Calculated properties

Formula  Space group  System  Theory  Vacuum work function [eV]  experiment
vanadium diphosphide  I4/mcm, no. 140  (101) surface  r2SCAN  4.66  -
EuGe2-type strontium digermanide  -  (10-11) surface  r2SCAN  3.39  -
AgZnTe2  I-42d  (001) surface  r2SCAN  5.24  -
Ni2MnGa  I4/mmm  (112) surface  r2SCAN  4.69  -
Nb3Ag  P4/nmm  (001) surface  r2SCAN  4.25  -
Ga₈Pd₃Tb₃  Cmcm, no. 63  (010) surface  r2SCAN  4.36  -
Hf5Pb2H4  I4/mmm  (001) surface  r2SCAN  4.74  -
BC₇  P6₃/mmc, no. 194  (0001) surface  r²SCAN+D4  5.46  -
In₃Ta₆C₄  P-6m2, no. 187  (0001) surface  PBEsol  4.10  -
ZnAgZr  P6₃/mmc, no. 194  (11-20) surface  r2SCAN  4.51  -
Ru₂SmSi₂  P2₁/m, no. 11  (10-1) surface  r2SCAN  3.63  -
sodium  P4₂/mnm, no. 136  (110) surface  r2SCAN  2.78  Na (bcc, Im-3m): work function = 2.75 eV
SnTe₅  P2/m, no. 10  (111) surface  r²SCAN+rVV10  4.80  -
Al₂Ac  I4₁/amd, no. 141  (114) surface  r2SCAN  3.42  -
InTe₃  Cmcm, no. 63  (041) surface  r²SCAN+rVV10  5.26  -
Ir₂Si  Pnma, no. 62  (001) surface  r2SCAN  5.05  -